{"formula": "4-atom Ta nanocluster on a bare rutile TiO2(110) support", "case": "lowest-energy structure found, unreacted with the surface", "xc": "DFT-PBEsol", "remark": "the same calculation in r2SCAN+rVV10 missed its lab check; rests on an intact structure that is metastable against reacting with the surface; depends on the slab's thickness", "formation energy per metal atom (reference: bulk metal) [eV]": 1.54, "average energy per atom needed to remove all atoms of the cluster from the surface to vacuum as free atoms [eV]": 7.39, "fragmentation energy, N → 2 + 2 atoms, both fragments adsorbed [eV]": 1.24}